Simulation summary

r²SCAN run on Ru (ruthenium) (P6_3/mmc, hexagonal), periodically ordered alloy containing 1 Rh_Ru per 16 Ru lattice sites, neutral Ru15Rh cell of symmetry P-6m2, in tension along [0001], other stresses relaxed finished: elastic strain energy per atom under a tensile strain of 10.9% = 228.4 meV per atom, elastic strain energy per atom under a tensile strain of 12.5% = 279.9 meV per atom, elastic strain energy per atom under a tensile strain of 15% = 359.1 meV per atom
r²SCAN run on tetragonal ZrO2 (zirconia) (P4_2/nmc, tetragonal), tetragonal structure, in tension along [110], other stresses relaxed (remark: past the first instability in r2SCAN) finished: elastic strain energy per atom under a tensile strain of 50% = 2315.1 meV per atom, elastic strain energy per atom under a tensile strain of 52.5% = 2489.8 meV per atom, elastic strain energy per atom under a tensile strain of 55% = 2659.2 meV per atom
r²SCAN run on cubic PtAl2 (platinum dialuminide) (Fm-3m, cubic), fluorite-type structure, in shear on (111) along [1-10], other stresses relaxed finished: strain energy at 1.4% shear strain = 0.4 meV per atom, strain energy at 3.5% shear strain = 2.6 meV per atom, strain energy at 7% shear strain = 10.0 meV per atom, strain energy at 8.8% shear strain = 15.1 meV per atom
r²SCAN run on orthorhombic NiAl3 (nickel trialuminide) (Pnma, orthorhombic), cementite-type structure, axes c < a < b, in shear on (110) along [001], other stresses relaxed (remark: past the peak, where the crystal may have given way) finished: strain energy at 13.6% shear strain = 56.0 meV per atom
r²SCAN run on cubic AlAs (aluminum arsenide) (F-43m, cubic), in shear on (111) along [-1-12], other stresses relaxed finished: strain energy at 1.4% shear strain = 0.5 meV per atom, strain energy at 3.5% shear strain = 3.3 meV per atom, strain energy at 7% shear strain = 13.6 meV per atom, strain energy at 10.5% shear strain = 31.5 meV per atom, strain energy at 14% shear strain = 57.5 meV per atom, strain energy at 17.5% shear strain = 92.0 meV per atom
r2SCAN+rVV10 run on hexagonal WS2 (tungsten disulfide) (P6_3/mmc, hexagonal), 2H polytype, in tension along [2-1-10], other stresses relaxed (remark: the structure may change to another form before the highest stress) finished: elastic strain energy per atom under a tensile strain of 17.2% = 246.5 meV per atom, elastic strain energy per atom under a tensile strain of 17.5% = 253.1 meV per atom, elastic strain energy per atom under a tensile strain of 17.8% = 259.6 meV per atom, elastic strain energy per atom under a tensile strain of 18.1% = 266.1 meV per atom, elastic strain energy per atom under a tensile strain of 18.8% = 279.6 meV per atom, elastic strain energy per atom under a tensile strain of 19.4% = 292.9 meV per atom
r²SCAN run on KTaO3 (Pm-3m), cubic perovskite structure, in shear on (110) along [1-10], other stresses relaxed (remark: past the first instability in r2SCAN) finished: strain energy at 21% shear strain = 287.9 meV per atom, strain energy at 24.5% shear strain = 373.3 meV per atom, strain energy at 28% shear strain = 462.2 meV per atom, strain energy at 31.5% shear strain = 552.4 meV per atom, strain energy at 35% shear strain = 641.4 meV per atom, strain energy at 38.5% shear strain = 727.5 meV per atom
r²SCAN run on tetragonal TiO2 (titanium dioxide) (I4_1/amd, tetragonal), anatase structure, in shear on (010) along [100], other stresses relaxed (remark: past the first instability in r2SCAN) finished: strain energy at 17.5% shear strain = 71.9 meV per atom, strain energy at 21% shear strain = 104.1 meV per atom, strain energy at 24.5% shear strain = 142.4 meV per atom, strain energy at 28% shear strain = 186.6 meV per atom, strain energy at 31.5% shear strain = 236.2 meV per atom, strain energy at 35% shear strain = 290.4 meV per atom
r²SCAN run on cubic ScN (scandium nitride) (Fm-3m, cubic), in tension along [111], other stresses relaxed finished: elastic strain energy per atom under a tensile strain of 1% = 1.4 meV per atom, elastic strain energy per atom under a tensile strain of 2.5% = 9.2 meV per atom, elastic strain energy per atom under a tensile strain of 5% = 36.7 meV per atom, elastic strain energy per atom under a tensile strain of 7.5% = 81.9 meV per atom
r²SCAN run on AuAl2 (Fm-3m), fluorite-type structure, in shear on (001) along [110], other stresses relaxed (remark: past the first instability in r2SCAN) finished: strain energy at 14% shear strain = 61.7 meV per atom, strain energy at 17.5% shear strain = 96.6 meV per atom, strain energy at 21% shear strain = 138.7 meV per atom, strain energy at 22.8% shear strain = 162.1 meV per atom, strain energy at 24.5% shear strain = 186.1 meV per atom, strain energy at 26.2% shear strain = 209.4 meV per atom
r²SCAN run on cubic Ni3Si (trinickel silicide) (Pm-3m, cubic), L12 structure, in tension along [110], other stresses relaxed finished: elastic strain energy per atom under a tensile strain of 1% = 1.1 meV per atom, elastic strain energy per atom under a tensile strain of 2.5% = 6.0 meV per atom
r²SCAN run on Mo3Si (Pm-3n), Cr3Si-type structure, in shear on (001) along [110], other stresses relaxed finished: strain energy at 1.4% shear strain = 1.1 meV per atom, strain energy at 3.5% shear strain = 6.6 meV per atom, strain energy at 7% shear strain = 26.4 meV per atom, strain energy at 10.5% shear strain = 59.0 meV per atom, strain energy at 14% shear strain = 103.4 meV per atom, strain energy at 17.5% shear strain = 158.0 meV per atom
r²SCAN run on VN (Fm-3m), in tension along [111], other stresses relaxed (remark: in r2SCAN the structure is unstable, or nearly so, even before it's strained) finished: elastic strain energy per atom under a tensile strain of 45% = 1359.0 meV per atom, elastic strain energy per atom under a tensile strain of 47.5% = 1485.8 meV per atom, elastic strain energy per atom under a tensile strain of 50% = 1612.5 meV per atom, elastic strain energy per atom under a tensile strain of 52.5% = 1738.6 meV per atom, elastic strain energy per atom under a tensile strain of 55% = 1863.7 meV per atom, elastic strain energy per atom under a tensile strain of 57.5% = 1987.0 meV per atom
r²SCAN run on tetragonal VAl3 (vanadium trialuminide) (I4/mmm, tetragonal), D022 structure, in shear on (001) along [110], other stresses relaxed (remark: run without spin, though a magnetic state lies lower at the highest stress) finished: strain energy at 1.4% shear strain = 1.0 meV per atom, strain energy at 3.5% shear strain = 6.4 meV per atom, strain energy at 7% shear strain = 25.2 meV per atom, strain energy at 10.5% shear strain = 55.8 meV per atom, strain energy at 14% shear strain = 97.0 meV per atom, strain energy at 17.5% shear strain = 147.0 meV per atom
r²SCAN run on W (Im-3m), ordered alloy with Hf on 1 of 16 W sites, neutral W15Hf cell of symmetry Pm-3m, in tension along [100], other stresses relaxed finished: elastic strain energy per atom under a tensile strain of 15% = 299.3 meV per atom, elastic strain energy per atom under a tensile strain of 17.5% = 371.1 meV per atom, elastic strain energy per atom under a tensile strain of 20% = 439.8 meV per atom
r²SCAN run on cubic NbN (niobium nitride) (Fm-3m, cubic), in compression along [110], other stresses relaxed (remark: in r2SCAN the structure is unstable, or nearly so, even before it's strained) finished: energy increase ΔE over the unstrained state at 0.8% compressive strain = 0.5 meV per atom, energy increase ΔE over the unstrained state at 2% compressive strain = 3.3 meV per atom, energy increase ΔE over the unstrained state at 4% compressive strain = 14.9 meV per atom, energy increase ΔE over the unstrained state at 5% compressive strain = 23.5 meV per atom, energy increase ΔE over the unstrained state at 6% compressive strain = 33.6 meV per atom, energy increase ΔE over the unstrained state at 6.5% compressive strain = 38.9 meV per atom
r²SCAN run on cubic GaSb (gallium antimonide) (F-43m, cubic), in tension along [221], other stresses relaxed finished: elastic strain energy per atom under a tensile strain of 15% = 144.8 meV per atom, elastic strain energy per atom under a tensile strain of 17.5% = 185.2 meV per atom, elastic strain energy per atom under a tensile strain of 20% = 226.2 meV per atom, elastic strain energy per atom under a tensile strain of 21.2% = 246.6 meV per atom, elastic strain energy per atom under a tensile strain of 22.5% = 266.1 meV per atom